formula, case, functional, remark, result
"Si–Ga pair (neutral atoms, isolated)", "lowest-lying state found, measured from the free-atom dissociation limit", scalar-relativistic PBE0, not checked against measurements, pair interaction energy at an interatomic distance of 1.1 Å 42.66 eV; pair interaction energy at an interatomic distance of 1.2 Å 28.37 eV; pair interaction energy at an interatomic distance of 1.3 Å 18.74 eV; pair interaction energy at an interatomic distance of 1.4 Å 12.06 eV; pair interaction energy at an interatomic distance of 1.5 Å 7.391 eV; pair interaction energy at an interatomic distance of 1.6 Å 4.153 eV
"Si–Y pair (neutral atoms, isolated)", "lowest-lying state found, measured from the free-atom dissociation limit", scalar-relativistic CCSD(T), "not checked against measurements; less sure, as one determinant describes the pair poorly", pair interaction energy at an interatomic distance of 1.5 Å 13.49 eV; pair interaction energy at an interatomic distance of 1.6 Å 8.533 eV
an isolated pair of neutral He and Mn atoms, "lowest electronic state found, relative to the separate atoms", scalar-relativistic PBE0, not checked against measurements, pair interaction energy at an interatomic distance of 0.25 Å 749.6 eV; pair interaction energy at an interatomic distance of 0.3 Å 493.6 eV; pair interaction energy at an interatomic distance of 0.35 Å 335.3 eV; pair interaction energy at an interatomic distance of 0.4 Å 234.6 eV; pair interaction energy at an interatomic distance of 0.45 Å 168.9 eV; pair interaction energy at an interatomic distance of 0.5 Å 124.8 eV
"Ca–Sb pair (neutral atoms, isolated)", "lowest-lying state found, measured from the free-atom dissociation limit", scalar-relativistic MP2, not checked against measurements, pair interaction energy at an interatomic distance of 2 Å 4.163 eV; pair interaction energy at an interatomic distance of 2.2 Å 1.823 eV; pair interaction energy at an interatomic distance of 2.4 Å 0.344 eV
an isolated pair of neutral F and Y atoms, "lowest electronic state found, relative to the separate atoms", scalar-relativistic LDA, not checked against measurements, pair interaction energy at an interatomic distance of 0.45 Å 974.0 eV; pair interaction energy at an interatomic distance of 0.5 Å 726.9 eV; pair interaction energy at an interatomic distance of 0.6 Å 417.8 eV; pair interaction energy at an interatomic distance of 0.7 Å 238.5 eV; pair interaction energy at an interatomic distance of 0.8 Å 136.1 eV; pair interaction energy at an interatomic distance of 0.9 Å 78.42 eV
"Al–As pair (neutral atoms, isolated)", "lowest-lying state found, measured from the free-atom dissociation limit", scalar-relativistic MP2, not checked against measurements, pair interaction energy at an interatomic distance of 1.1 Å 45.38 eV; pair interaction energy at an interatomic distance of 1.2 Å 30.39 eV; pair interaction energy at an interatomic distance of 1.3 Å 20.11 eV; pair interaction energy at an interatomic distance of 1.4 Å 12.87 eV; pair interaction energy at an interatomic distance of 1.5 Å 7.758 eV; pair interaction energy at an interatomic distance of 1.6 Å 4.204 eV
"Mg–Cs pair (neutral atoms, isolated)", "lowest-lying state found, measured from the free-atom dissociation limit", scalar-relativistic LDA, not checked against measurements, pair interaction energy at an interatomic distance of 1.8 Å 9.998 eV; pair interaction energy at an interatomic distance of 2 Å 5.790 eV; pair interaction energy at an interatomic distance of 2.2 Å 3.510 eV; pair interaction energy at an interatomic distance of 2.4 Å 2.189 eV; pair interaction energy at an interatomic distance of 2.6 Å 1.385 eV; pair interaction energy at an interatomic distance of 2.8 Å 0.892 eV
"Si–Ba pair (neutral atoms, isolated)", "lowest-lying state found, measured from the free-atom dissociation limit", scalar-relativistic Hartree-Fock, not checked against measurements, pair interaction energy at an interatomic distance of 1.2 Å 78.39 eV; pair interaction energy at an interatomic distance of 1.3 Å 54.45 eV; pair interaction energy at an interatomic distance of 1.4 Å 37.48 eV; pair interaction energy at an interatomic distance of 1.5 Å 25.69 eV; pair interaction energy at an interatomic distance of 1.6 Å 17.61 eV; pair interaction energy at an interatomic distance of 1.8 Å 8.392 eV
"N–Mo pair (neutral atoms, isolated)", "lowest-lying state found, measured from the free-atom dissociation limit", scalar-relativistic LDA, not checked against measurements, pair interaction energy at an interatomic distance of 0.15 Å 9677.2 eV; pair interaction energy at an interatomic distance of 0.2 Å 5691.1 eV; pair interaction energy at an interatomic distance of 0.25 Å 3615.6 eV; pair interaction energy at an interatomic distance of 0.3 Å 2373.6 eV; pair interaction energy at an interatomic distance of 0.35 Å 1611.1 eV; pair interaction energy at an interatomic distance of 0.4 Å 1130.5 eV
"S–Re pair (neutral atoms, isolated)", "lowest-lying state found, measured from the free-atom dissociation limit", scalar-relativistic r2SCAN, not checked against measurements, pair interaction energy at an interatomic distance of 0.6 Å 908.7 eV; pair interaction energy at an interatomic distance of 0.7 Å 536.2 eV; pair interaction energy at an interatomic distance of 0.8 Å 327.4 eV; pair interaction energy at an interatomic distance of 0.9 Å 201.2 eV
"Sc–Ag pair (neutral atoms, isolated)", "lowest-lying state found, measured from the free-atom dissociation limit", scalar-relativistic MP2, not checked against measurements, pair interaction energy at an interatomic distance of 0.3 Å 6735.1 eV; pair interaction energy at an interatomic distance of 0.35 Å 4523.1 eV; pair interaction energy at an interatomic distance of 0.4 Å 3166.7 eV; pair interaction energy at an interatomic distance of 0.45 Å 2288.4 eV; pair interaction energy at an interatomic distance of 0.5 Å 1696.9 eV; pair interaction energy at an interatomic distance of 0.6 Å 979.0 eV
an isolated pair of neutral Ti and Rh atoms, "lowest electronic state found, relative to the separate atoms", scalar-relativistic PBE0, not checked against measurements, pair interaction energy at an interatomic distance of 0.25 Å 10171.9 eV; pair interaction energy at an interatomic distance of 0.3 Å 6733.2 eV; pair interaction energy at an interatomic distance of 0.35 Å 4506.3 eV; pair interaction energy at an interatomic distance of 0.4 Å 3144.9 eV; pair interaction energy at an interatomic distance of 0.45 Å 2262.6 eV; pair interaction energy at an interatomic distance of 0.5 Å 1665.3 eV
"F–Ni pair (neutral atoms, isolated)", "lowest-lying state found, measured from the free-atom dissociation limit", scalar-relativistic Hartree-Fock, not checked against measurements, pair interaction energy at an interatomic distance of 0.125 Å 12022.0 eV; pair interaction energy at an interatomic distance of 0.15 Å 8660.2 eV; pair interaction energy at an interatomic distance of 0.2 Å 4903.1 eV; pair interaction energy at an interatomic distance of 0.25 Å 3055.1 eV; pair interaction energy at an interatomic distance of 0.3 Å 2051.1 eV; pair interaction energy at an interatomic distance of 0.35 Å 1421.0 eV
"C–Mn pair (neutral atoms, isolated)", "lowest-lying state found, measured from the free-atom dissociation limit", scalar-relativistic PBE0, not checked against measurements, pair interaction energy at an interatomic distance of 0.8 Å 53.11 eV; pair interaction energy at an interatomic distance of 0.9 Å 27.98 eV; pair interaction energy at an interatomic distance of 1 Å 14.12 eV; pair interaction energy at an interatomic distance of 1.1 Å 6.239 eV; pair interaction energy at an interatomic distance of 1.2 Å 1.692 eV; pair interaction energy at an interatomic distance of 1.3 Å -0.853 eV
"Ti–Ge pair (neutral atoms, isolated)", "lowest-lying state found, measured from the free-atom dissociation limit", scalar-relativistic Hartree-Fock, not checked against measurements, pair interaction energy at an interatomic distance of 0.6 Å 662.6 eV; pair interaction energy at an interatomic distance of 0.7 Å 396.2 eV; pair interaction energy at an interatomic distance of 0.8 Å 252.9 eV; pair interaction energy at an interatomic distance of 0.9 Å 165.5 eV; pair interaction energy at an interatomic distance of 1 Å 108.1 eV; pair interaction energy at an interatomic distance of 1.1 Å 70.86 eV
"Ar–Os pair (neutral atoms, isolated)", "lowest-lying state found, measured from the free-atom dissociation limit", scalar-relativistic LDA, "not checked against measurements; lacks spin-orbit coupling, which matters here", pair interaction energy at an interatomic distance of 1.6 Å 9.099 eV; pair interaction energy at an interatomic distance of 1.8 Å 3.366 eV; pair interaction energy at an interatomic distance of 2 Å 1.135 eV; pair interaction energy at an interatomic distance of 2.2 Å 0.581 eV; pair interaction energy at an interatomic distance of 2.4 Å 0.228 eV; pair interaction energy at an interatomic distance of 2.6 Å 0.041 eV
an isolated pair of neutral Xe atoms, "lowest electronic state found, relative to the separate atoms", scalar-relativistic MP2, the same calculation in r2SCAN missed its lab check on noble gases' repulsion below 80 eV, pair interaction energy at an interatomic distance of 3.75 Å 0.037 eV; pair interaction energy at an interatomic distance of 4 Å -0.007 eV
"Be–B pair (neutral atoms, isolated)", "lowest-lying state found, measured from the free-atom dissociation limit", scalar-relativistic LDA, not checked against measurements, pair interaction energy at an interatomic distance of 0.25 Å 381.2 eV; pair interaction energy at an interatomic distance of 0.3 Å 258.9 eV; pair interaction energy at an interatomic distance of 0.35 Å 181.1 eV; pair interaction energy at an interatomic distance of 0.4 Å 130.2 eV; pair interaction energy at an interatomic distance of 0.45 Å 96.24 eV; pair interaction energy at an interatomic distance of 0.5 Å 73.06 eV
"O–Pb pair (neutral atoms, isolated)", "lowest-lying state found, measured from the free-atom dissociation limit", scalar-relativistic ωB97M-V, not checked against measurements, pair interaction energy at an interatomic distance of 0.2 Å 10299.1 eV; pair interaction energy at an interatomic distance of 0.25 Å 6405.8 eV; pair interaction energy at an interatomic distance of 0.3 Å 4145.0 eV; pair interaction energy at an interatomic distance of 0.35 Å 2797.9 eV; pair interaction energy at an interatomic distance of 0.4 Å 1964.3 eV; pair interaction energy at an interatomic distance of 0.45 Å 1418.4 eV
"Li–Bi pair (neutral atoms, isolated)", "lowest-lying state found, measured from the free-atom dissociation limit", scalar-relativistic Hartree-Fock, "not checked against measurements; lacks spin-orbit coupling, which matters here", pair interaction energy at an interatomic distance of 0.7 Å 167.0 eV; pair interaction energy at an interatomic distance of 0.8 Å 106.2 eV; pair interaction energy at an interatomic distance of 0.9 Å 68.63 eV; pair interaction energy at an interatomic distance of 1 Å 45.48 eV; pair interaction energy at an interatomic distance of 1.1 Å 30.96 eV; pair interaction energy at an interatomic distance of 1.2 Å 21.66 eV
"S–Ag pair (neutral atoms, isolated)", "lowest-lying state found, measured from the free-atom dissociation limit", scalar-relativistic ωB97M-V, not checked against measurements, pair interaction energy at an interatomic distance of 0.6 Å 794.1 eV; pair interaction energy at an interatomic distance of 0.7 Å 483.8 eV; pair interaction energy at an interatomic distance of 0.8 Å 290.5 eV; pair interaction energy at an interatomic distance of 0.9 Å 174.0 eV; pair interaction energy at an interatomic distance of 1 Å 106.4 eV; pair interaction energy at an interatomic distance of 1.1 Å 66.59 eV
"S–Pt pair (neutral atoms, isolated)", "lowest-lying state found, measured from the free-atom dissociation limit", scalar-relativistic ωB97M-V, not checked against measurements, pair interaction energy at an interatomic distance of 0.3 Å 7316.3 eV; pair interaction energy at an interatomic distance of 0.35 Å 4910.4 eV; pair interaction energy at an interatomic distance of 0.4 Å 3405.4 eV; pair interaction energy at an interatomic distance of 0.45 Å 2407.7 eV; pair interaction energy at an interatomic distance of 0.5 Å 1736.5 eV; pair interaction energy at an interatomic distance of 0.6 Å 962.8 eV
"Ni–Nb pair (neutral atoms, isolated)", "lowest-lying state found, measured from the free-atom dissociation limit", scalar-relativistic r2SCAN, not checked against measurements, pair interaction energy at an interatomic distance of 1.2 Å 36.80 eV; pair interaction energy at an interatomic distance of 1.3 Å 21.05 eV; pair interaction energy at an interatomic distance of 1.4 Å 11.49 eV; pair interaction energy at an interatomic distance of 1.5 Å 5.736 eV; pair interaction energy at an interatomic distance of 1.6 Å 2.218 eV; pair interaction energy at an interatomic distance of 1.8 Å -1.175 eV
an isolated pair of neutral P and Rb atoms, "lowest electronic state found, relative to the separate atoms", scalar-relativistic MP2, not checked against measurements, pair interaction energy at an interatomic distance of 1.1 Å 80.06 eV; pair interaction energy at an interatomic distance of 1.2 Å 53.36 eV; pair interaction energy at an interatomic distance of 1.3 Å 35.47 eV; pair interaction energy at an interatomic distance of 1.4 Å 23.65 eV; pair interaction energy at an interatomic distance of 1.5 Å 15.87 eV; pair interaction energy at an interatomic distance of 1.6 Å 10.77 eV